Calculated properties

Calculations on CHCHCCCH2CHC adsorbed on Ir(111) with rev-vdW-DF2 yield a shortest bond from adsorbate C to surface Ir of 1.95 Å and a longest C-C bond length within the adsorbate of 1.51 Å.

With rev-vdW-DF2, we obtain for CH2CCCHCHCH adsorbed on Al/Ir-terminated IrAl(110) a shortest bond from adsorbate C to surface Ir of 2.06 Å, a shortest bond from adsorbate C to surface Al of 2.32 Å and a longest C-C bond length within the adsorbate of 1.47 Å.

Calculations on cyclo[CCCH2CHCHCHCHCH] on Si-terminated IrSi(011) (axes b < a < c) with rev-vdW-DF2 yield a shortest bond from adsorbate C to surface Ir of 2.06 Å, a shortest bond from adsorbate C to surface Si of 1.92 Å and a longest C-C bond length within the adsorbate of 1.54 Å.